DFT results

O vacancy near the amorphous HfO₂/amorphous In₂O₃ interface, in a-In₂O₃ 2.6 Å from interface 2, at a site bound to 4 In, Fermi energy at the a-In₂O₃ valence-band edge, against the isolated O₂ molecule
functional: r²SCAN
remark: one site in one model; not converged with the cell's size; a lower structure may be missing; not checked against measurements
defect formation energy E_f for q = +2: -1.66 eV

loss of CH₃⁺ from gaseous CH₃CHFCH₃⁺ to leave neutral CH₃CHF, parent molecule: 2-fluoropropane
functional: ωB97M-V//ωB97X-D3(BJ)
remark: not checked against measurements
dissociation energy D_0: 2.86 eV

alpha-Al₂O₃ in R3̄c, Al-site C complexed with Al-site C, ground-state structure at each charge state q
functional: r²SCAN
remark: not checked against measurements
relaxation volume at charge +4, Fermi level at the top of the valence band: 7.5 Å³
relaxation volume at charge +4, Fermi level at the bottom of the conduction band: 39.3 Å³

clean (110) surface of NiAl, surface Al atom (bonded to 6 Ni and 3 Al, and to O of the adsorbate; 0.1 Å above the adsorbate-free surface's top heavy atom) beside intact adsorbed COS, 1.08 nm⁻² coverage
functional: r2SCAN ΔSCF on r2SCAN+rVV10 geometries
remark: its lab check passed, but had no case like this; its calibration, in a metal, may not carry over; at best metastable, as a reacted form is lower
Al 2p3/2 BE (vs. EF, one-point calibration to experiment): 72.98 eV

a-InGaZnO₄ (cooling rate 3 K/ps), Ga atom (bonded to 4 O; 3.51 Å from the defect) at an O vacancy (charge +2; the missing O was bonded to 2 In and 1 Zn; nearest metals In at 2.2 Å, Zn at 2.5 Å, Ga at 2.9 Å, In at 3.4 Å and Zn at 3.5 Å)
functional: r²SCAN
remark: such values missed their lab check; a learned potential made the glass
⁷¹Ga quadrupolar coupling constant C_Q: 23.7 MHz
EFG asymmetry parameter η: 0.63

free-standing ZrO₂ slab (parent phase: tetragonal P42/nmc, orientation: (112), cation layers: 8), indexing cell 3.6 Å × 3.6 Å × 5.2 Å, H₂O uptake of 3 per 37 Å² per side
functional: r2SCAN+rVV10
remark: not checked against measurements
bulk energy of the parent phase with respect to monoclinic P21/c bulk: 60.9 meV per cation

gas-phase dissociative electron attachment e⁻ + AsH2(OiPr) → AsH2⁻ + OiPr
functional: CCSD(T)//ωB97X-D3(BJ)
remark: not checked against measurements
0 K thermochemical limit for the reaction: 1.70 eV

gas-phase dissociation SiH(NsBu2)⁺ → SiH⁺ + NsBu2
functional: ωB97M-V//ωB97X-D3(BJ)
remark: not checked against measurements
dissociation energy D_0: 4.12 eV